Computed values

| crystal | symmetry | system | functional | remark | substitutional energy [eV] |
|---|---|---|---|---|---|
| MgV2O4 | Imma | Ag dopant on a Mg site (Ag_Mg), 1 of 4 replaced | BEEF-vdW | doubtful: it includes the strain energy of another functional's geometry | 5.04 |
| Ru4FeAl3 | P4/mmm | Mn dopant on a Fe site (Mn_Fe), 1 of 4 replaced | MACE-MPA-0 (machine-learned potential) | - | -0.40 |
| Cu2SiSe3 | Imm2 | Sb dopant on a Se site (Sb_Se) (next to 3 Cu and 1 Si), 1 of 15 replaced | PET-OMat-S (machine-learned potential) | - | 1.54 |
| BaAu3Ge | C2/m | Al dopant on a Ge site (Al_Ge), 1 of 6 replaced | DFT-r2SCAN | - | -0.57 |